Calculated properties

AlRbO2 [#227], +1.6% (111) biaxial strain, out-of-plane dimension fixed
functional: GGA-PBEsol
remark: doubtful
hole conductivity effective mass (directional harmonic mean): 1.502 m0

GeSi11 [#5]
functional: r2SCAN meta-GGA
hole conductivity effective mass (directional harmonic mean): 0.212 m0

NaCl-type RbBr, at a pressure of 1 GPa
functional: revTPSS
hole conductivity effective mass (directional harmonic mean): 1.438 m0

Hf2PbSnO6 [#38]
functional: r2SCAN meta-GGA
hole conductivity effective mass (directional harmonic mean): 0.620 m0

MgPbSSe [#25]
functional: DFT-LDA
remark: doubtful
hole conductivity effective mass (directional harmonic mean): 0.501 m0

HfFe2BaO6 [#146]
functional: GGA-PBE
hole conductivity effective mass (directional harmonic mean): 2.254 m0
largest on-site spin moment: 3.910 μB

SnGe5N8 [R-3m], +2% uniaxial strain along [1-100], other dimensions held
functional: GGA-PBEsol
remark: doubtful
hole conductivity effective mass (directional harmonic mean): 0.807 m0

CdPb6Se7 [#166]
functional: GGA-PBE
hole conductivity effective mass (directional harmonic mean): 0.145 m0

Rb2Mg2SbBi [#99]
functional: PBEsol+D3
hole conductivity effective mass (directional harmonic mean): 0.434 m0

AlGa2In3P6 [#5]
functional: AM05
hole conductivity effective mass (directional harmonic mean): 0.202 m0

MgGeO2 [#99], at a pressure of 1.5 GPa
functional: optB88-vdW
remark: doubtful
hole conductivity effective mass (directional harmonic mean): 1.827 m0

half-Heusler CoTiAs
functional: GGA-PBEsol
remark: doubtful
hole conductivity effective mass (directional harmonic mean): 1.359 m0